First-principles data

| Formula | Symmetry | Case | Theory | Remark | Result |
|---|---|---|---|---|---|
| Fe-Mo compound Fe2Mo | #194 | (10-10) surface, 4.0 Å film | DFT (PBEsol) | - | E_vac − EF 4.50 eV |
| americium(III) oxybromide | #129 | - | DFT (PBEsol) | - | largest atomic spin magnetic moment 5.315 μ_B |
| Zr-In compound ZrIn2 | - | slab model of the (001) surface, about 14 Å thick, with Al for the outermost In | DFT (PBEsol) | - | E_vac − EF 3.97 eV |
| ordered CdSn0.5Si0.5P2(100) surface | #82 | 8.6 Å film | HISS | - | ionization potential 5.58 eV |
| Fe2Co | I4/mmm | Mn substituting for Co, 1 in 9 | r2SCAN+rVV10 | doubtful: it includes the strain energy of another functional's geometry | substitutional energy 0.97 eV |
| Co7Ge3Si | #156 | - | r2SCAN meta-GGA | doubtful | ΔHf -0.04 eV/atom |
| VTe5 (vanadium telluride) | #63 | two-dimensional structure, 2 layers | BEEF-vdW | doubtful | spin polarisation in the vicinity of the Fermi level 44.66 % |
| Rh-Cu-Zn compound Rh4CuZn3 | #139 | neutral Cu vacancy, 32-atom cell | DFT (PBEsol) | - | electronic density of states near the Fermi level (within about 0.4 eV) 1.148 states/eV per atom |
| Sc-Cu-Pb compound ScCuPb | #189 | - | vdW-DF | - | electronic density of states near the Fermi level (within about 0.4 eV) 0.314 states/eV per atom |
| Cu12GaGe3 (copper gallium germanide) | #42 | - | PET-OMAD-S (machine-learned potential) | - | G_Hill 43.67 GPa; VRH-averaged elastic modulus E 117.5 GPa; largest normal-mode wavenumber at the simulation cell's Brillouin-zone center 236.4 cm^-1; excess enthalpy over a mechanical mixture of Pmmn Cu3Ge and Pmmn Cu3Ga -2.322 meV/atom; νH 0.345; aggregate compressional wave velocity VP 4.533 km/s |
| beryllium diphosphide | #15 | Te incorporated on the P sublattice (site 1 of 5), 1 in 16 | r2SCAN meta-GGA | - | a-axis length 10.15 angstrom; cell parameter along the b axis 10.16 angstrom; c-axis length 8.005 angstrom; mean dopant–neighbour distance over the 4 closest atoms 2.460 angstrom; volume change per atom 3.475 % |
| K3Sb2 | C2/c | (110) surface, 6.4 Å film | sX-LDA | - | theoretical band-gap energy 0.17 eV |
| Y-Ni-Cu compound Y2Ni3Cu | #194 | - | N12 | doubtful: it includes the strain energy of another functional's geometry | ΔHf -0.33 eV/atom |
| MgY2HfO6 (magnesium yttrium hafnium oxide) | #14 | - | HSE06 hybrid DFT | - | a-axis length 5.390 angstrom; cell parameter along the b axis 5.657 angstrom; c-axis length 9.502 angstrom |
| Ag-Pd-Al compound Ag5PdAl | #1 | - | r2SCAN-L | doubtful: it includes the strain energy of another functional's geometry | ΔHf -0.09 eV/atom |
| BaMn2Sn2 | I4/mmm | neutral Sn vacancy, 25-atom cell | r2SCAN meta-GGA | - | electronic density of states near the Fermi level (within about 0.4 eV) 0.411 states/eV per atom; total spin moment per cell 0.043 μ_B; largest atomic spin magnetic moment 3.898 μ_B |